Q: What does r2SCAN+rVV10 give for the reaction C2H5O* + H2 → EtOH + H* at a full inhibitor layer of ethanol (bound by EtOH → C2H5O* + ½ H2; 5.4 per nm²) on clean cobalt (0001) surface (A = 1.47 nm² per cell)?
A: The Bader charge of the reacting O atom at the transition state is -1.15 e.

Q: What does transition-state theory on rev-vdW-DF2//r2SCAN+rVV10 give for the reaction Si(OH)(OtBu)3 → C12H27O4Si* + H* (by O-H scission, and then H2O leaves to the gas; Si(OH)(OtBu)3 = tris(tert-butoxy)(hydroxy)silane) at a full inhibitor layer of (dimethylamino)trimethylsilane (bound by SiMe3(NMe2) + H* → SiC3H9* + C2H7N; 2.8 per nm²) on a-SiO2 (4.1 OH/nm²) (cell footprint 1.45 nm², gas pressure set to 10 Pa) (remark: not checked against measurements; a higher saddle may lie on the way; an unconfirmed saddle; one patch of a glass that a learned potential made; the slab has a lower form; with estimated vibrations)?
A: The log10 of the net rate per site in s⁻¹, ignoring competing reactions (150 °C) is -33.5, the log10 of the net rate per site in s⁻¹, ignoring competing reactions (250 °C) is -27.8 and the log10 of the net rate per site in s⁻¹, ignoring competing reactions (350 °C) is -23.9.

Q: What does transition-state theory on r2SCAN+rVV10 give for the reaction MoCl5 → MoCl4* + Cl* at a full inhibitor layer of octylphosphonic acid (bound by OctPO3H2 → PC8H18O3* + ½ H2; 5.0 per nm²), less one molecule per cell, on clean (100)-oriented TiN surface (cell footprint 1.78 nm², gas pressure set to 10 Pa) (remark: not checked against measurements; a product has no bond to the surface, and might desorb; an unconfirmed saddle; each molecule is taken to wait as the bound ion; the adsorbed precursor is ionized, so this holds only at about one per cell; the product can fall back, so it assumes a further step that takes 1 s; with estimated vibrations)?
A: The log10 of the net rate per site in s⁻¹, ignoring competing reactions (250 °C) is 3.1, the log10 of the net rate per site in s⁻¹, ignoring competing reactions (400 °C) is 0.0 and the log10 of the net rate per site in s⁻¹, ignoring competing reactions (550 °C) is -2.7.

Q: What does transition-state theory on HSE06-D3(BJ)//r2SCAN+rVV10 give for the reaction O-H* + HfCl4 → O-HfCl3* + HCl at a full inhibitor layer of pinacolborane (bound by HBpin + H* → BC6H12O2* + H2; 3.3 per nm²), less one molecule per cell, on a-HfO2 (6.7 OH/nm²) (cell footprint 1.19 nm², gas pressure set to 10 Pa) (remark: not checked against measurements; from a constrained structure, not a true saddle; one patch of a glass that a learned potential made; the rate leaves out the wait in a deeper state, so may be far too fast; the top may be a constrained point on the way into the layer; with estimated vibrations)?
A: The Arrhenius activation energy of the reaction from the adsorbed state (250 °C) is 0.03 eV, the log10 of the rate constant of the reaction from the adsorbed state in s⁻¹ (250 °C) is 12.2, the log10 of the reverse rate constant in s⁻¹ (250 °C) is 7.3 and the log10 of the reaction probability per collision (250 °C) is 0.0.

Q: What does transition-state theory on r2SCAN+rVV10 give for the reaction MoO2Br2 → MoOBr2* + O* on bare cubic TaN(100), distorted (cell footprint 1.54 nm², gas pressure set to 10 Pa) (remark: this method missed its lab check on sticking probabilities; a higher saddle may lie on the way; its electronic state is in doubt; other bonds change too; the ideal slab's distortion is peculiar to this cell; the saddle may be that of another motion; with estimated vibrations)?
A: The log10 of the prefactor of the reaction from the adsorbed state in s⁻¹ (250 °C) is 12.8 and the log10 of the rate constant of the reaction from the adsorbed state in s⁻¹ (250 °C) is 1.1.

Q: What does rev-vdW-DF2//r2SCAN+rVV10 give for the reaction MoCl5 → MoCl4* + Cl* at a full inhibitor layer of pyridine (bound by pyridine → C5H4N* + ½ H2; 4.2 per nm²) on bare Pt(111) (1.67 nm² cell) (remark: not checked against measurements)?
A: The transition-state energy (relative to the separated reactants) is -0.59 eV and the shift of the transition-state energy by the inhibitor (inhibited less uninhibited surface, each at its best site) is 1.77 eV.

Q: What does transition-state theory on rev-vdW-DF2//r2SCAN+rVV10 give for MoCl5 adsorbed on a full inhibitor layer of 3-hexyne (bound by hexyne + H* → C6H11*; 2.7 per nm²) on a-WO3 surface (4.1 OH nm⁻²) representing the native oxide of tungsten (cell footprint 1.46 nm², gas pressure set to 10 Pa) (remark: not checked against measurements; one patch of a glass that a learned potential made; with estimated vibrations)?
A: The log10 of the equilibrium fractional coverage by the intact molecule, ignoring reactions (400 °C) is -8.5.

Task: estimate the transition-state theory on HSE06-D3(BJ)//r2SCAN+rVV10 result for the reaction MoCl5 → MoCl4* + Cl* (opening one of the surface's Si-Ge bonds) on Si0.5Ge0.5(100), with OH on each dimer's Si and H on its Ge, on alternate sides of the row (1.22 nm² cell, gas at 10 Pa) (remark: r2SCAN+rVV10 missed its lab check on sticking probabilities; its electronic state is in doubt; one random arrangement of the alloy; the product can fall back, so it assumes a further step that takes 1 s; with estimated vibrations).
Answer: log10 of the net rate per site in s⁻¹, ignoring competing reactions (150 °C) 2.6, log10 of the net rate per site in s⁻¹, ignoring competing reactions (250 °C) 4.0, log10 of the net rate per site in s⁻¹, ignoring competing reactions (350 °C) 3.9 and log10 of the net rate per site in s⁻¹, ignoring competing reactions (450 °C) 2.3

Task: estimate the transition-state theory on optB88-vdW//r2SCAN+rVV10 result for HfI4 adsorbed on a full inhibitor layer of pyridine (bound by pyridine → C5H4N* + ½ H2; 4.7 per nm²), less one molecule per cell, on clean tungsten (110) surface (cell footprint 1.48 nm², gas pressure set to 10 Pa) (remark: not checked against measurements; it binds more strongly between the inhibitors; with estimated vibrations).
Answer: log10 of the equilibrium fractional coverage by the intact molecule, ignoring reactions (250 °C) -5.7

Task: estimate the transition-state theory on optB88-vdW//r2SCAN+rVV10 result for MoCl5 adsorbed on a full inhibitor layer of (dimethylamino)dimethyl(3,3,3-trifluoropropyl)silane (bound by SiMe2(C2H4CF3)(NMe2) + H* → SiC5H10F3* + C2H7N; 1.8 per nm²) on a-Al2O3 (7.2 OH/nm²) (cell footprint 1.11 nm², gas pressure set to 10 Pa) (remark: not checked against measurements; one patch of a glass that a learned potential made; the slab has a lower form; with estimated vibrations).
Answer: log10 of the equilibrium fractional coverage by the intact molecule, ignoring reactions (400 °C) -9.1

Q: What does transition-state theory on rev-vdW-DF2//r2SCAN+rVV10 give for the reaction Mo(cht)(CO)2* + H2 → Mo(cht)(CO)(H2)* + CO on Si(100)-(2×1), with one H on each dimer atom, carrying the product of Mo(cht)(CO)3 → Mo(cht)(CO)2* + CO (cell footprint 1.18 nm², gas pressure set to 10 Pa) (remark: not checked against measurements; the saddle may be that of another motion; with estimated vibrations)?
A: The log10 of the net rate per site in s⁻¹, ignoring competing reactions (150 °C) is -16.2, the log10 of the net rate per site in s⁻¹, ignoring competing reactions (250 °C) is -12.1, the log10 of the net rate per site in s⁻¹, ignoring competing reactions (350 °C) is -9.2 and the log10 of the net rate per site in s⁻¹, ignoring competing reactions (450 °C) is -7.1.

Q: What does transition-state theory on ωB97M-V//r2SCAN+rVV10 give for the reaction [C6H5O]* + Ru(EtCp)2 → EtCp* + [C6H5O]Ru(EtCp) (Ru(EtCp)2 = bis(ethylcyclopentadienyl)ruthenium) at a full inhibitor layer of phenol (bound by phenol → C6H5O* + H*; 1.7 per nm²), less one molecule per cell, on amorphous Si3N4 with 4.3×10¹⁴ cm⁻² NH2 and 4.3×10¹⁴ cm⁻² NH (cell footprint 1.16 nm², gas pressure set to 10 Pa) (remark: not checked against measurements; from a constrained structure, not a true saddle; its edge-sharing tetrahedra may be unusually reactive; one patch of a glass that a learned potential made; the final products' energy is unknown; the slab has a lower form; with estimated vibrations)?
A: The log10 of the net rate per site in s⁻¹, ignoring competing reactions (150 °C) is -55.4, the log10 of the net rate per site in s⁻¹, ignoring competing reactions (250 °C) is -44.4 and the log10 of the net rate per site in s⁻¹, ignoring competing reactions (350 °C) is -37.5.

Task: estimate the transition-state theory on rev-vdW-DF2//r2SCAN+rVV10 result for bis(ethylcyclopentadienyl)ruthenium adsorbed on a full inhibitor layer of octylphosphonic acid (bound by OctPO3H2 → PC8H18O3* + ½ H2; 5.4 per nm²) on clean copper (111) surface (cell footprint 1.48 nm², gas pressure set to 10 Pa) (remark: not checked against measurements; with estimated vibrations).
Answer: log10 of the equilibrium fractional coverage by the intact molecule, ignoring reactions (250 °C) -11.2

Task: estimate the transition-state theory on optB88-vdW//r2SCAN+rVV10 result for the reaction MoOCl3* + H2 → MoHOCl2* + HCl on amorphous Ta2O5 with 4.7 OH per nm², carrying the product of O-H* + MoOCl4 → O-MoOCl3* + HCl (1.27 nm² cell, gas at 10 Pa) (remark: not checked against measurements; a lower path may exist; one patch of a glass that a learned potential made; the precursor's own reaction is doubtful; the slab has a lower form).
Answer: log10 of the net rate per site in s⁻¹, ignoring competing reactions (150 °C) -9.9, log10 of the net rate per site in s⁻¹, ignoring competing reactions (250 °C) -7.5, log10 of the net rate per site in s⁻¹, ignoring competing reactions (350 °C) -5.9 and log10 of the net rate per site in s⁻¹, ignoring competing reactions (450 °C) -4.8

Q: What does r2SCAN+rVV10 give for the reaction MoO2Cl2 → MoO2Cl* + Cl* at a full inhibitor layer of aniline (bound by aniline → C6H6N* + ½ H2; 3.9 per nm²), less one molecule per cell, on Mo(110), with half a layer of O in threefold hollows (2×1) (1.82 nm² cell) (remark: not checked against measurements; the inhibitors move aside, over an unknown barrier)?
A: The reaction energy (from the separated reactants to the adsorbed products) is -1.63 eV.

Task: estimate the rev-vdW-DF2//r2SCAN+rVV10 result for the reaction Hf(OtBu)4 → C16H35HfO4* + H* (by C-H scission; Hf(OtBu)4 = tetrakis(tert-butoxo)hafnium) on clean (110)-oriented NiAl surface (A = 0.92 nm² per cell) (remark: r2SCAN+rVV10 missed its lab check on barriers; crowded by its periodic images).
Answer: activation barrier (from the adsorbed state) 0.97 eV and transition-state energy (relative to the separated reactants) -0.61 eV